crystal, symmetry, functional, remark, MgSc–MgAg mixing energy (Pm-3m endmembers as reference) [meV per atom]
tetragonal Mg2ScAg, P4/mmm, LDA, doubtful: it includes the strain energy of another functional's geometry, 13.37
Mg4Sc3Ag, Im-3m, LDA (VWN), doubtful: it includes the strain energy of another functional's geometry, 58.15